DFT results

orthorhombic Sc3AlN4 (space group Cmmm), -1% biaxial strain in the (001) plane
functional: r²SCAN
theoretical energy gap: 0.59 eV

L12 TiPd3, -1% biaxial strain in the (001) plane
functional: MEAM (force field)
ΔE vs. the undeformed cell: 1.297 meV per atom
⟨σ∥⟩ (tension positive): -1.446 GPa

monoclinic Sn6SiGe5 (space group Cm)
functional: GFN1-xTB (tight binding)
GH: 24.07 GPa
Hill-averaged Young's modulus: 64.51 GPa
maximum zone-centre vibrational frequency of the computational cell: 381.0 cm^-1
ΔE_mix vs. Imm2 SnGe and Imm2 SnSi: -33.48 meV per atom
Voigt-Reuss-Hill Poisson ratio ν_VRH: 0.340
Vickers hardness HV from an empirical formula: 3.634 GPa

trigonal GeS (space group P3m1), +2% biaxial strain in the (0001) plane, other dimensions held
functional: LDA
remark: doubtful: it relaxed to a cell whose proportions differ from the given one's by over 8%
ΔE vs. the undeformed cell: 6.074 meV per atom
⟨σ∥⟩ (tension positive): 2.183 GPa

triclinic PbB2ZrS3O3 (space group P1)
functional: r²SCAN
maximum zone-centre vibrational frequency of the computational cell: 1269 cm^-1
ΔE_mix vs. R-3 PbB2ZrO6 and R-3 PbB2ZrS6: -7.511 meV per atom

cubic ScIrAg6 (space group Fm-3m)
functional: HSE06
remark: doubtful
average DOS within approximately ±0.2 eV of the Fermi level: 0.369 states/eV per atom

antiperovskite Ca3SnO
functional: HSE06
remark: without LO-TO splitting
ω_max(Γ): 290 cm^-1

rhombohedral Hf2Mn3Fe (space group R-3m), +2% uniaxial strain along [0001]
functional: OFR2
net spin moment: 0.58 μB/atom

trigonal TaTiN2 (space group P31m)
functional: PBEsol
volume: 10.8 Å3/atom

rhombohedral Hg5SSe3Te (space group R3m)
functional: PBEsol
remark: without LO-TO splitting
ω_max(Γ): 250 cm^-1

V3Mo5 (space group P4/mmm), -1% biaxial strain in the (001) plane
functional: SG4
average DOS within approximately ±0.2 eV of the Fermi level: 0.559 states/eV per atom
ΔE vs. the undeformed cell: 4.404 meV per atom
⟨σ∥⟩ (tension positive): -5.075 GPa

rhombohedral Ir3Se8 (space group R-3)
functional: PBEsol
average DOS within approximately ±0.4 eV of the Fermi level: 0.357 states/eV per atom
GH: 63.79 GPa
Hill-averaged Young's modulus: 155.9 GPa
elastic stiffness coefficient c11: 173.1 GPa
elastic stiffness coefficient c12: 51.94 GPa
elastic stiffness coefficient c13: 59.85 GPa

hexagonal ZrNi2Sn (space group P63/mmc)
functional: PBEsol
average DOS within approximately ±0.2 eV of the Fermi level: 0.684 states/eV per atom
GH: 71.42 GPa
Hill-averaged Young's modulus: 186.8 GPa
elastic stiffness coefficient c11: 268.4 GPa
elastic stiffness coefficient c12: 134.5 GPa
elastic stiffness coefficient c13: 103.4 GPa

rhombohedral MgCdZnWO6 (space group R3)
functional: HSE06+BSE
ground-state direct-exciton binding energy: 0.986 eV
lowest dipole-allowed exciton energy: 3.488 eV
589 nm refractive index with excitonic contributions included: 2.270

Hf2SnVSe8 (space group P3m1)
functional: LDA
average DOS within approximately ±0.4 eV of the Fermi level: 0.324 states/eV per atom
spin polarization ratio near the Fermi energy: 60.51 %
largest atomic spin magnetic moment: 1.444 μ_B

Sr5Ga (space group P4/mmm)
functional: MACE-MPA-0 (machine-learned potential)
GH: 10.41 GPa
Hill-averaged Young's modulus: 26.33 GPa
elastic stiffness coefficient c11: 38.96 GPa
elastic stiffness coefficient c12: 5.22 GPa
elastic stiffness coefficient c13: 13.04 GPa
elastic stiffness coefficient c33: 27.96 GPa